Calculations on electrons in SrZn(CN2)2 (space group Cmcm) with HSE06 + SOC yield a Seebeck coefficient (1e+18 cm⁻³ doping, 900 K) of -646 uV/K, a Seebeck coefficient (1e+19 cm⁻³ doping, 900 K) of -448 uV/K, a Seebeck coefficient (1e+20 cm⁻³ doping, 900 K) of -253 uV/K and a Seebeck coefficient (1e+21 cm⁻³ doping, 900 K) of -92 uV/K. With r2SCAN + SOC, we obtain for p-type transport in monoclinic InAsTe₃ (space group #11) (remark: The undoped crystal's own electrons and holes change the coefficient by 10 μV/K or more up to 10²⁰ per cm³ at 300 K, up to 10²¹ at 600 K and up to 10²¹ at 900 K, and the second set's often at heavier doping and lower temperature too. Those values, of which some even have their sign reversed, hang on the overlap, and on giving electrons and holes the same relaxation time. r2SCAN can close a real gap. HSE06 gives these bands a gap of 0.09 eV) a Seebeck coefficient (1e+18 cm⁻³ doping, 900 K) of -70 uV/K, a Seebeck coefficient (1e+19 cm⁻³ doping, 900 K) of -66 uV/K, a Seebeck coefficient (1e+20 cm⁻³ doping, 900 K) of -20 uV/K and a Seebeck coefficient (1e+21 cm⁻³ doping, 900 K) of 120 uV/K. Calculations on p-type transport in monoclinic Y₄N₂Te₂S (space group #12) with HSE06 + SOC yield a Seebeck coefficient (1e+18 cm⁻³ doping, 900 K) of 632 uV/K, a Seebeck coefficient (1e+19 cm⁻³ doping, 900 K) of 434 uV/K, a Seebeck coefficient (1e+20 cm⁻³ doping, 900 K) of 243 uV/K and a Seebeck coefficient (1e+21 cm⁻³ doping, 900 K) of 105 uV/K. Calculations on holes in Ga2S3 (space group I41md) with r2SCAN + SOC yield a Seebeck coefficient (1e+18 cm⁻³ doping, 900 K) of 749 uV/K, a Seebeck coefficient (1e+19 cm⁻³ doping, 900 K) of 551 uV/K, a Seebeck coefficient (1e+20 cm⁻³ doping, 900 K) of 354 uV/K and a Seebeck coefficient (1e+21 cm⁻³ doping, 900 K) of 165 uV/K. With HSE06 + SOC, we obtain for n-type carriers in tetragonal Ca₂As (space group #139) a Seebeck coefficient (1e+18 cm⁻³ doping, 900 K) of -145 uV/K, a Seebeck coefficient (1e+19 cm⁻³ doping, 900 K) of -169 uV/K, a Seebeck coefficient (1e+20 cm⁻³ doping, 900 K) of -216 uV/K and a Seebeck coefficient (1e+21 cm⁻³ doping, 900 K) of -90 uV/K. Calculations on p-type transport in orthorhombic Sc₂Ba₂O₅ (space group #55) with HSE06 + SOC yield a Seebeck coefficient (1e+18 cm⁻³ doping, 900 K) of 808 uV/K, a Seebeck coefficient (1e+19 cm⁻³ doping, 900 K) of 610 uV/K, a Seebeck coefficient (1e+20 cm⁻³ doping, 900 K) of 411 uV/K and a Seebeck coefficient (1e+21 cm⁻³ doping, 900 K) of 211 uV/K. Calculations on n-type carriers in monoclinic In₈Ba₈O₁₉ (space group #8) with HSE06 + SOC yield a Seebeck coefficient (1e+18 cm⁻³ doping, 900 K) of -556 uV/K, a Seebeck coefficient (1e+19 cm⁻³ doping, 900 K) of -360 uV/K, a Seebeck coefficient (1e+20 cm⁻³ doping, 900 K) of -173 uV/K and a Seebeck coefficient (1e+21 cm⁻³ doping, 900 K) of -27 uV/K. Calculations on n-type carriers in triclinic AsTeSe₂ (space group #1) with HSE06 + SOC yield a Seebeck coefficient (1e+18 cm⁻³ doping, 900 K) of -682 uV/K, a Seebeck coefficient (1e+19 cm⁻³ doping, 900 K) of -486 uV/K, a Seebeck coefficient (1e+20 cm⁻³ doping, 900 K) of -292 uV/K and a Seebeck coefficient (1e+21 cm⁻³ doping, 900 K) of -124 uV/K. Calculations on n-type carriers in triclinic CaAsO₃ (space group #2) with r2SCAN + SOC yield a Seebeck coefficient (1e+18 cm⁻³ doping, 900 K) of -777 uV/K, a Seebeck coefficient (1e+19 cm⁻³ doping, 900 K) of -579 uV/K, a Seebeck coefficient (1e+20 cm⁻³ doping, 900 K) of -381 uV/K and a Seebeck coefficient (1e+21 cm⁻³ doping, 900 K) of -188 uV/K. With r2SCAN + SOC, we obtain for p-type transport in orthorhombic Nb₂SrO₆ (space group #55) a Seebeck coefficient (1e+18 cm⁻³ doping, 900 K) of 816 uV/K, a Seebeck coefficient (1e+19 cm⁻³ doping, 900 K) of 618 uV/K, a Seebeck coefficient (1e+20 cm⁻³ doping, 900 K) of 420 uV/K and a Seebeck coefficient (1e+21 cm⁻³ doping, 900 K) of 226 uV/K. With HSE06 + SOC, we obtain for n-type carriers in triclinic SrZrP₂O₈ (space group #2) (remark: The electrons are so heavy that they may hop rather than move in bands, which the calculation assumes) a Seebeck coefficient (1e+18 cm⁻³ doping, 900 K) of -808 uV/K, a Seebeck coefficient (1e+19 cm⁻³ doping, 900 K) of -610 uV/K, a Seebeck coefficient (1e+20 cm⁻³ doping, 900 K) of -411 uV/K and a Seebeck coefficient (1e+21 cm⁻³ doping, 900 K) of -211 uV/K. Calculations on n-type carriers in rhombohedral CaGeF₆ (space group #148) with HSE06 + SOC yield a Seebeck coefficient (1e+18 cm⁻³ doping, 900 K) of -582 uV/K, a Seebeck coefficient (1e+19 cm⁻³ doping, 900 K) of -384 uV/K, a Seebeck coefficient (1e+20 cm⁻³ doping, 900 K) of -196 uV/K and a Seebeck coefficient (1e+21 cm⁻³ doping, 900 K) of -60 uV/K.